Crystal  Case  Method  Remark  Result
amorphous indium zinc oxide with an atomic In:Zn ratio of 1:1  O atom (bonded to 3 In and 1 Zn at 1.95 to 2.21 Å), quenched, defect-free, sample ID 6  HSE06 on r2SCAN geometries  such values missed their lab check; a learned potential made the glass  ¹⁷O quadrupole coupling C_Q (eQV_zz/h) 1.87 MHz
amorphous In-Ga-Zn oxide (In:Ga:Zn = 1:4:1)  O atom (bonded to 1 In, 2 Ga and 1 Zn; to 2 Ga and 1 Zn without the defect; 3.16 Å from the defect) at an O vacancy with one H 3.1 Å away (charge -1; as H on metal; the missing O was bonded to 3 Ga; the metals nearest to the vacant site are Ga at 1.6 Å, Ga at 2.3 Å, Ga at 2.6 Å, Ga at 3.0 Å and Zn at 3.2 Å)  HSE06 on r2SCAN geometries  such values missed their lab check; a learned potential made the glass; it may ionize in a larger cell; metals trap two of the electrons, and in HSE06 such forms are almost never as stable as charge +1; includes a lasting rearrangement of the glass  ¹⁷O quadrupole coupling C_Q (eQV_zz/h) -4.28 MHz
amorphous indium gallium oxide with an atomic In:Ga ratio of 1:5  O atom (bonded to 2 In and 2 Ga; 2.64 Å from the defect) at interstitial H (charge +1; as a hydroxyl; nearest metals Ga at 2.3 Å, Ga at 2.5 Å, Ga at 2.5 Å, Ga at 2.7 Å and Ga at 3.2 Å)  DFT-r2SCAN  such values missed their lab check; a learned potential made the glass  ¹⁷O quadrupole coupling C_Q (eQV_zz/h) -2.69 MHz; asymmetry parameter η of the electric field gradient tensor 0.83
a-InGaZnO (In:Ga:Zn = 1:3:2)  O atom (bonded to 1 In and 2 Ga; 3.05 Å from the defect) at interstitial H (charge -1; as a hydroxyl; nearest metals Ga at 2.4 Å, Ga at 2.7 Å, Ga at 2.7 Å, In at 2.7 Å and In at 2.8 Å)  DFT-r2SCAN  such values missed their lab check; a learned potential made the glass; metals trap two of the electrons, and in HSE06 such forms are almost never as stable as charge +1  ¹⁷O quadrupole coupling C_Q (eQV_zz/h) 4.60 MHz; asymmetry parameter η of the electric field gradient tensor 0.20
amorphous Ga-Zn oxide (Ga:Zn = 1:5)  O atom (neighbours Ga at 1.83 Å (which has 4 O), Zn at 1.93 Å (4 O), Zn at 2.03 Å (4 O), Zn at 2.06 Å (3 O); 2.45 Å from the defect) at an O vacancy holding one H (charge +1; as H on metal; the missing O was bonded to 1 Ga and 2 Zn; nearest metals Zn at 1.7 Å, Zn at 1.9 Å, Ga at 2.4 Å, Zn at 2.8 Å and Zn at 2.8 Å)  LAK on r2SCAN geometries  such values missed their lab check; a learned potential made the glass  ¹⁷O quadrupole coupling C_Q (eQV_zz/h) -2.80 MHz; asymmetry parameter η of the electric field gradient tensor 0.17
amorphous Ga2O3  O atom (bonded to 3 Ga at 1.84 to 1.99 Å) (the lower in coupling of 2 such), defect-free, quenched sample 8  HSE06 on r2SCAN geometries  such values missed their lab check; a learned potential made the glass  ¹⁷O quadrupole coupling C_Q (eQV_zz/h) 5.12 MHz
amorphous In-Zn oxide (In:Zn = 2:1)  O atom (bonded to 3 In; 2.50 Å from the defect) at interstitial H (charge +1; as a hydroxyl; nearest metals In at 2.6 Å, In at 2.6 Å, In at 2.6 Å, In at 2.7 Å and Zn at 2.8 Å)  HSE06 on r2SCAN geometries  such values missed their lab check; a learned potential made the glass; includes a lasting rearrangement of the glass  ¹⁷O quadrupole coupling C_Q (eQV_zz/h) 5.23 MHz
amorphous indium gallium oxide with an atomic In:Ga ratio of 2:1  O atom (bonded to 3 In at 2.05 to 2.15 Å), quenched, defect-free, sample ID 6  HSE06 on r2SCAN geometries  such values missed their lab check; a learned potential made the glass  ¹⁷O quadrupole coupling C_Q (eQV_zz/h) 5.01 MHz
In$_{2}$O$_{3}$ (amorphous)  O atom (bonded to 4 In at 2.16 to 2.24 Å), quenched, defect-free, sample ID 5  DFT-r2SCAN  such values missed their lab check; a learned potential made the glass  ¹⁷O quadrupole coupling C_Q (eQV_zz/h) 2.05 MHz; asymmetry parameter η of the electric field gradient tensor 0.60
amorphous In-Ga-Zn oxide (In:Ga:Zn = 2:3:1)  O atom (bonded to 2 In and 2 Ga; 3.08 Å from the defect) at an O vacancy holding one H (charge +1; as H on metal; the missing O was bonded to 2 In and 2 Ga; nearest metals In at 2.1 Å, Ga at 2.2 Å, Ga at 2.4 Å, In at 2.5 Å and Zn at 2.9 Å)  DFT-r2SCAN  such values missed their lab check; a learned potential made the glass  ¹⁷O quadrupole coupling C_Q (eQV_zz/h) 3.35 MHz; asymmetry parameter η of the electric field gradient tensor 0.88
a-InGaZnO (In:Ga:Zn = 3:1:2)  O atom (bonded to 2 In, 1 Ga and 1 Zn; 3.73 Å from the defect) at an O vacancy (charge 0; the missing O was bonded to 3 In and 1 Ga; nearest metals In at 1.9 Å, In at 2.1 Å, In at 2.3 Å, Ga at 2.9 Å and Zn at 3.3 Å)  HSE06 on r2SCAN geometries  such values missed their lab check; a learned potential made the glass; the sign means little, as η is near 1  ¹⁷O quadrupole coupling C_Q (eQV_zz/h) -0.96 MHz
amorphous In-Ga-Zn oxide (In:Ga:Zn = 2:1:3)  O atom (bonded to 1 In, 2 Ga and 1 Zn; 3.78 Å from the defect) at interstitial H (charge -1; as a hydroxyl; nearest metals Zn at 2.5 Å, Zn at 2.6 Å, Zn at 2.6 Å, Ga at 2.7 Å and In at 2.7 Å)  DFT-r2SCAN  such values missed their lab check; a learned potential made the glass; it may ionize in a larger cell; metals trap two of the electrons, and in HSE06 such forms are almost never as stable as charge +1; the sign means little, as η is near 1  ¹⁷O quadrupole coupling C_Q (eQV_zz/h) -1.57 MHz; asymmetry parameter η of the electric field gradient tensor 0.96
a-InGaZnO (In:Ga:Zn = 3:2:1)  O atom (bonded to 1 In, 1 Ga and 2 Zn; 2.81 Å from the defect) at an O vacancy with one H 2.8 Å away (charge -1; as H on metal; the missing O was bonded to 4 In; the metals nearest to the vacant site are In at 1.7 Å, In at 2.0 Å, In at 2.2 Å, In at 2.4 Å and Ga at 3.4 Å)  HSE06 on r2SCAN geometries  such values missed their lab check; a learned potential made the glass; it may ionize in a larger cell; metals trap two of the electrons, and in HSE06 such forms are almost never as stable as charge +1  ¹⁷O quadrupole coupling C_Q (eQV_zz/h) 3.78 MHz
low-density non-crystalline InGaZnO$_{4}$ (mass density 5.53 g/cm³)  O atom (bonded to 2 In and 2 Zn; 3.96 Å from the defect) at two interstitial H from a split H2 (charge 0; as one H on metal and a hydroxyl; the metals nearest to either H are Zn at 1.6 Å, Ga at 2.4 Å, Zn at 2.5 Å, Ga at 2.6 Å and Zn at 2.7 Å)  HSE06 on r2SCAN geometries  such values missed their lab check; a learned potential made the glass  ¹⁷O quadrupole coupling C_Q (eQV_zz/h) 1.72 MHz
amorphous indium gallium oxide with an atomic In:Ga ratio of 1:2  O atom (bonded to 1 In and 2 Ga; 3.90 Å from the defect) at interstitial H (charge -1; as H on metal; nearest metals Ga at 1.6 Å, In at 2.5 Å, Ga at 2.7 Å, Ga at 2.8 Å and In at 3.5 Å)  LAK on r2SCAN geometries  such values missed their lab check; a learned potential made the glass; usually not the lowest form at this charge; includes a lasting rearrangement of the glass  ¹⁷O quadrupole coupling C_Q (eQV_zz/h) 3.62 MHz
a-InGaZnO (In:Ga:Zn = 1:3:6)  O atom (bonded to 2 Ga and 1 Zn; 3.78 Å from the defect) at an O vacancy (charge +2; the missing O was bonded to 1 In and 3 Zn; nearest metals Zn at 2.0 Å, Zn at 2.0 Å, In at 2.4 Å, Zn at 2.5 Å and Zn at 2.9 Å)  LAK on r2SCAN geometries  such values missed their lab check; a learned potential made the glass  ¹⁷O quadrupole coupling C_Q (eQV_zz/h) 4.43 MHz
amorphous gallium zinc oxide with an atomic Ga:Zn ratio of 1:2  O atom (neighbours Ga at 1.81 Å (which has 4 O), Zn at 1.93 Å (4 O), Ga at 2.21 Å (5 O); 2.85 Å from the defect) at interstitial H (charge -1; as H on metal; nearest metals Zn at 1.6 Å, Zn at 1.7 Å, Ga at 2.7 Å, Zn at 3.0 Å and Ga at 3.5 Å)  HSE06 on r2SCAN geometries  such values missed their lab check; a learned potential made the glass; usually not the lowest form at this charge; includes a lasting rearrangement of the glass  ¹⁷O quadrupole coupling C_Q (eQV_zz/h) -5.44 MHz; asymmetry parameter η of the electric field gradient tensor 0.78
a-InGaZnO (In:Ga:Zn = 5:1:3)  O atom (bonded to 3 In and 1 Zn at 2.00 to 2.37 Å), quenched, defect-free, sample ID 5  HSE06 on r2SCAN geometries  such values missed their lab check; a learned potential made the glass  ¹⁷O quadrupole coupling C_Q (eQV_zz/h) 1.28 MHz
amorphous indium zinc oxide with an atomic In:Zn ratio of 1:2  O atom (bonded to 2 In and 2 Zn; 2.71 Å from the defect) at an O vacancy holding one H (charge +1; as H on metal; the missing O was bonded to 4 Zn; nearest metals Zn at 1.9 Å, Zn at 1.9 Å, Zn at 2.0 Å, Zn at 2.5 Å and Zn at 3.5 Å)  DFT-r2SCAN  such values missed their lab check; a learned potential made the glass  ¹⁷O quadrupole coupling C_Q (eQV_zz/h) 2.69 MHz; asymmetry parameter η of the electric field gradient tensor 0.55
amorphous indium zinc oxide with an atomic In:Zn ratio of 1:3  O atom (bonded to 2 In and 2 Zn; 2.91 Å from the defect) at interstitial H (charge -1; as a hydroxyl; nearest metals Zn at 2.5 Å, In at 2.5 Å, Zn at 2.6 Å, In at 2.7 Å and Zn at 2.7 Å)  DFT-r2SCAN  such values missed their lab check; a learned potential made the glass; it may ionize in a larger cell; metals trap two of the electrons, and in HSE06 such forms are almost never as stable as charge +1  ¹⁷O quadrupole coupling C_Q (eQV_zz/h) -2.37 MHz; asymmetry parameter η of the electric field gradient tensor 0.30
amorphous gallium zinc oxide with an atomic Ga:Zn ratio of 1:1  O atom (bonded to 1 Ga and 3 Zn; 3.03 Å from the defect) at interstitial H (charge +1; as a hydroxyl; nearest metals Ga at 2.4 Å, Ga at 2.5 Å, Zn at 2.8 Å, Zn at 2.8 Å and Ga at 3.0 Å)  HSE06 on r2SCAN geometries  such values missed their lab check; a learned potential made the glass  ¹⁷O quadrupole coupling C_Q (eQV_zz/h) -2.88 MHz
amorphous In-Ga-Zn oxide (In:Ga:Zn = 3:1:1)  O atom (bonded to 2 In and 1 Ga at 1.86 to 2.19 Å), defect-free, quenched sample 6  DFT-r2SCAN  such values missed their lab check; a learned potential made the glass  ¹⁷O quadrupole coupling C_Q (eQV_zz/h) 5.15 MHz; asymmetry parameter η of the electric field gradient tensor 0.61
amorphous In-Ga oxide (In:Ga = 1:1)  O atom (bonded to 1 In and 2 Ga; 2.74 Å from the defect) at interstitial H (charge -1; as a hydroxyl; nearest metals Ga at 2.4 Å, In at 2.5 Å, In at 2.6 Å, Ga at 2.6 Å and Ga at 2.8 Å)  HSE06 on r2SCAN geometries  such values missed their lab check; a learned potential made the glass; it may ionize in a larger cell; metals trap two of the electrons, and in HSE06 such forms are almost never as stable as charge +1; includes a lasting rearrangement of the glass  ¹⁷O quadrupole coupling C_Q (eQV_zz/h) 5.01 MHz
amorphous indium gallium oxide with an atomic In:Ga ratio of 3:1  O atom (bonded to 2 In and 1 Ga; 2.23 Å from the defect) at an O vacancy (charge +2; the missing O was bonded to 3 In and 1 Ga; nearest metals Ga at 2.0 Å, In at 2.3 Å, In at 2.7 Å, In at 2.8 Å and In at 3.1 Å)  LAK on r2SCAN geometries  such values missed their lab check; a learned potential made the glass  ¹⁷O quadrupole coupling C_Q (eQV_zz/h) -4.10 MHz